Task: estimate the r2SCAN+rVV10 result for a metal–ferroelectric–metal stack (P4mm PbZr0.5Ti0.5O3 (001) film, RuO2 (101) electrodes with O termination, short-circuited) (11 cation planes thick, ending in PbO, ordered alloy, rutile RuO2 strained to fit the film, single domain, at the interface that the polarization points away from) (remark: not checked against measurements; the electrode is strained by up to 5.5%; an interface reacted; the film reconstructed here).
Answer: number of contacts from film O to electrode Ru, normalized by interface area 6.3 per nm², length of the shortest contact between oxygen in the film and ruthenium in the electrode 1.84 Å, ⟨d⟩ of O(film)–Ru(electrode) contacts 2.04 Å, number of contacts from film Pb to electrode O, normalized by interface area 4.2 per nm², length of the shortest contact between lead in the film and oxygen in the electrode 2.43 Å and ⟨d⟩ of Pb(film)–O(electrode) contacts 2.47 Å